First-principles data

Ba2 O6 Sb1 V1 (Pm); LDA+U; net magnetization: 0.08 Bohr magnetons per atom